Calculated properties

At the HISS level, LiIBr2 in P63/mmc, No. 194 shows a calculated smallest direct gap of 2.311 eV, a hole mass (harmonic mean over directions) of 1.089 m_e, an elastic constant C11 of 20.92 GPa, an elastic constant C12 of 8.24 GPa, an elastic constant C13 of 11.45 GPa and an elastic constant C33 of 94.06 GPa.
At the OFR2 level, AlGeSi6 in R3 shows a density of states within about 0.2 eV of the Fermi level of 0.226 states/eV per atom.
At the r2SCAN level, Cs3TaS2Po2 in Fmm2, No. 42 (remark: doubtful) shows a hole mass (harmonic mean over directions) of 1.147 m_e.
According to r2SCAN, wurtzite MgTe (-3% uniaxial strain along [11-20], other dimensions held) has a lowest optical phonon at the zone centre (negative if imaginary) of 37.93 cm⁻¹, a mean electronic relative permittivity of 4.977 and a long-wavelength refractive index (mean over directions) of 2.231.
According to LDA, LiAgTa2Se6 in R3, No. 146 has a formation energy of -0.57 eV per atom.
At the PET-OMAD-S (machine-learned potential) level, La2LiZnSi2 in P-6m2 shows a formation energy of -0.55 eV per atom.
At the PBEsol level, NbPtAg4 in F-43m, No. 216 shows a density of states within about 0.2 eV of the Fermi level of 0.703 states/eV per atom.
According to r2SCAN, PtAg3 in Pm-3m, No. 221 has a volume of 16.6 Å³ per atom.
According to r2SCAN, CaPd2AsP3 in Imm2, No. 44 (+2.4% biaxial strain in the (001) plane) has a lattice constant a of 5.586 Å, a lattice constant b of 7.235 Å, a lattice constant c of 7.098 Å, a density of 4.871 g/cm³, a mean distance to the nearest neighbour of 2.394 Å and a shortest distance from Pd to its first shell of neighbours of 2.369 Å.
At the r2SCAN level, TiSi3C4 in Pmm2, No. 25 shows a formation energy of -0.26 eV per atom.
At the r2SCAN level, ordered In0.2Ga0.8P0.6Sb0.4 in R3m, No. 160 (-1.5% biaxial strain in the (0001) plane) shows an energy relative to the unstrained cell of 5.270 meV/atom and a mean in-plane stress, positive in tension of -2.334 GPa.
According to PBEsol, ordered Al0.5Ga0.5As0.5Sb0.5 in Cc, No. 9 has a hole mass (harmonic mean over directions) of 0.130 m_e, a shear modulus (Hill average) of 34.96 GPa, a Young's modulus (Hill average) of 88.03 GPa, a highest zone-centre vibration of the computed cell of 342.1 cm⁻¹, an energy of mixing from Al2AsSb and Ga2AsSb in the I-42d structure of 3.955 meV/atom and a Poisson's ratio (Hill average) of 0.259.